Calculated properties

Within ωB97M-V//ωB97X-D3(BJ), the gas-phase dissociation Zr(OMe)4(CO)⁺ → Zr(OMe)3(CO) + OCH3⁺ (rearranged) (remark: not checked against measurements) is found to have a dissociation energy at 0 K of 3.00 eV. An O atom (bonded to 1 In, 1 Ga and 2 Zn; 3.20 Å from the defect) at interstitial H (charge +1; as a hydroxyl; nearest metals In at 2.5 Å, Zn at 2.7 Å, In at 2.8 Å, Ga at 2.9 Å and In at 3.1 Å) in amorphous phase of In-Ga-Zn-O with 2:1:2 cation stoichiometry was studied in LAK on r²SCAN geometries (remark: such values missed their lab check; a learned potential made the glass), where its ¹⁷O QCC (C_Q) equals -2.10 MHz. Substitutional B on the Si site (B_Si) in quartz (silicon(IV) oxide) in No. 154 (total magnetic moment 2 μB for q = +1 and 1 μB for q = 0, metastable configuration at q = +1) was studied in HSE (remark: the same atoms are lower as another defect; from an extrapolated curve; such values missed their lab check), where its ΔE_rel at q = +1, initial geometry q = 0 equals 1.18 eV and its Huang–Rhys factor S for relaxation in charge state +1 from the geometry of charge state 0 equals 25. Within PBEsol on HSE06 geometries, a vacancy on the Si sublattice neighboring substitutional P on the Si site (V_Si–P_Si) in 4H-carborundum in No. 186 (4H polytype, charge -2, spin 1/2, on the hexagonal site of Si and the quasi-cubic site of Si, about C1 symmetry, nucleus: P with 4 C at 1.70 to 1.85 Å, part of the defect, 3.73 Å from the atom with the most spin) is found to have a Voronoi atomic spin population ρ of 0.000 electrons.